Simulation summary

formula, space group, system, functional, remark, result
α-Al2O3, R-3c, "(Zn_Al + Zn_Al) complex, charge -1, spin 1/2, about C1 symmetry, nucleus: O with 3 Al at 1.82 to 1.93 Å and 1 Zn at 1.92 Å, 3.91 Å from the atom with the most spin", PBEsol on HSE06 geometries, "HSE06, which gave the structure, may spread the hole too far", a_iso(¹⁷O) -9.36 MHz; electron–nuclear dipolar coupling constant T for ¹⁷O (A∥ = A_iso + 2T) -10.1 MHz; ¹⁷O quadrupolar coupling constant CQ 2.39 MHz; N↑ − N↓ in the atom's Voronoi cell 0.061 electrons
Ru(dmbd)(CO)3 adsorbed on Ru(10-15) precovered with 5.9 NH per nm², -, "1.69 nm² cell, dmbd: 2,3-dimethylbutadiene", rev-vdW-DF2, "the layer rearranges into a higher form than its reference, and a lower one may exist; an adsorbed state may be short-lived; the search may have missed a lower arrangement of the layer", shortest Ru_ads–Ru_surf distance 2.72 Å; nearest surface Ru distance from adsorbate C 2.05 Å; nearest surface Ru distance from adsorbate O 2.21 Å; length of the longest C-C bond within the adsorbed species 1.52 Å; d_max(Ru-C) within the adsorbate 2.21 Å; d_max(C-O) within the adsorbate 1.24 Å